Computed values

MgCuO2 (P-6m2) by PBEsol => enthalpy of formation -1.59 eV/atom
Zr2Ti2VN5 (R-3m), +0.8% biaxial strain in the (0001) plane by r2SCAN+rVV10 => DOS within ~0.2 eV of E_F 0.473 states/eV per atom
Ca3SnI8 (P3m1), -1% biaxial strain in the (0001) plane by rev-vdW-DF2 => electron effective mass 0.41 mₑ
Sn2Ge3Si3 (Pm) by PET-OMAD-S (machine-learned potential) => polycrystalline shear modulus in the Voigt-Reuss-Hill approximation 31.75 GPa, Hill-averaged Young's modulus 81.38 GPa, Poisson's ratio (Voigt–Reuss–Hill average) 0.282, Vickers hardness (empirical model) 4.794 GPa, longitudinal wave velocity of the polycrystalline aggregate 4.769 km s⁻¹, isotropic aggregate V_S 2.629 km s⁻¹
Pb2MgSSe2 (Immm, orthorhombic), +3% (010) biaxial strain by MACE-MPA-0 (machine-learned potential) => E_strained − E_unstrained 15.89 meV atom⁻¹, ⟨σ_∥⟩ (tension positive) 2.956 GPa
ordered GaTe0.5Se0.5 (R3m, rhombohedral), -1% (0001) biaxial strain by PBE+D3(BJ) => a-axis length 3.899 Å, c-axis lattice parameter 24.45 Å, density ρ 5.356 g/cm3, mean nearest-neighbour (NN) spacing 2.506 Å, distance from tellurium to the closest atom in its first coordination shell 2.628 Å, longest Te–neighbour distance in the first coordination sphere 2.628 Å
SnSe2, free-standing 2D crystal, +1.5% in-plane biaxial strain by r2SCAN => directionally averaged hole effective mass (harmonic mean) 0.378 mₑ, E_strained − E_unstrained 4.839 meV atom⁻¹, avg. in-plane σ_2D (tension > 0) 1.198 N/m
ZrSSe, free-standing 2D crystal by PBE => ionization energy 5.86 eV
gray tin (Sn) by PBE+D3(BJ) => DOS within ~0.2 eV of E_F 0.064 states/eV per atom
rhombohedral BaTiO3, -1.6% (10-10) biaxial strain by SCAN (remark: doubtful) => directionally averaged hole effective mass (harmonic mean) 1.232 mₑ
ZnCdGa4O8 (F-43m) by LDA (remark: doubtful) => directionally averaged hole effective mass (harmonic mean) 1.927 mₑ
rutile HfO2 (P42/mnm, tetragonal) by PBEsol => enthalpy of formation -3.63 eV/atom [measured: HfO2 (monoclinic, P21/c): formation enthalpy = -1144.7 kJ/mol (298 K)]